F9 K3 Ni1 Pd2 (space group P-3m1) / r2SCAN+U / net spin moment: 0.0 Bohr magnetons per atom
YCo2B2 (space group Fddd) / GGA-PBE / net spin moment: 0.0 Bohr magnetons per atom
Cs5 Fe1 I1 O3 (space group Amm2) / GGA-PBE / net spin moment: 0.0 Bohr magnetons per atom
Fe1 Lu2 Mn1 O6 (space group P21/c) / r²SCAN / net spin moment: 0.4 Bohr magnetons per atom